Simulation summary

## Cs2Cd3S4 (#68)
r2SCAN+rVV10 results
magnetic moment: 0.00 μB/atom

## GaVO4 (01-12) (#152), slab: large
DFT-r2SCAN results
adsorption energy of H2O by the try's functional: -1.40 eV
adsorption energy of NH3 by the try's functional: -1.77 eV
adsorption energy of H2O less that of NH3 by the try's functional: 0.37 eV

## spinel Li2ZnMn3O8
DFT-r2SCAN results
shear modulus: 71 GPa
Young's modulus: 183 GPa

## Fe3Al4N5 (#21)
DFT-r2SCAN results
magnetic moment: 0.00 μB/atom

## LaGa6 (I4/mmm), (114) surface
DFT-r2SCAN results
work function: 3.98 eV

## AgCu3I4 (I-42m)
HSE06 with spin-orbit coupling results
calculated band gap: 2.28 eV

## RbPd2 (Cmcm), interstitial H
DFT-r2SCAN results
binding energy of one added H atom: 0.42 eV
volume that one added H atom takes up: 6.5 Å³
change of the cell's net moment with one H atom added: 0.00 μB

## HfZrS3 (10-1) (#12)
the study of adsorption in BEEF-vdW (on RPBE's structures) results
spread of the adsorption energy of H over BEEF-vdW's ensemble: 0.16 eV

## Li2VF6 (110) (#62)
r2SCAN+rVV10 results
semilocal ionisation energy: 7.27 eV
semilocal electron affinity: 6.38 eV

## Na2SrTeI2 (001) (#139), against: InP
band alignment (HSE06, as a correction to r2SCAN+rVV10) results
barrier for electrons from InP by HSE06 at the most stable face: 2.16 eV
barrier for holes from InP by HSE06 at the most stable face: -0.39 eV
limiting barrier from InP by HSE06: -0.39 eV

## Hf5Sb4 (P63/mcm)
DFT-r2SCAN results
volume: 21.6 Å³/atom

## HoErWB6 (P6mm)
r2SCAN+rVV10 results
volume: 10.4 Å³/atom

## Hf3Ga2B4 (0001) (#187)
DFT-r2SCAN results
adsorption energy of whole H2O in r2SCAN: -0.40 eV

## ScGaTe3 (R3m), (11-20) surface
r2SCAN+rVV10 results
surface energy: 0.60 J/m2

## LaAgSb2 (P4/nmm), neutral La vacancy
DFT-r2SCAN results
change of the net moment by a vacancy: 0.00 μB

## BiMo2O7F (#2)
r2SCAN+rVV10 results
density: 5.94 g/cm³
energy above competing phases: 31 meV/atom
cohesive energy: 5.27 eV/atom